Calculated properties

1. Ni3Pt3Ir (R-3): r²SCAN+rVV10 net magnetic moment 0.61 μB per atom